Simulation summary

Within r2SCAN+rVV10, GaSe-prototype InS (one layer) over a polar α-In$_{2}$Se$_{3}$-prototype Ga$_{2}$Se$_{3}$ monolayer (1×1 on 1×1 cells, the polar layer strained to fit) (remark: not checked against measurements) is found to have a biaxial strain of the α-In2Se3-type Ga2Se3 layer of 2.10 %, a magnitude of the electrostatic potential step across a lone α-In$_{2}$Se$_{3}$-type Ga$_{2}$Se$_{3}$ layer on this lattice of 1.223 V and a biaxial strain of the GaSe-type InS layer of 0.00 %.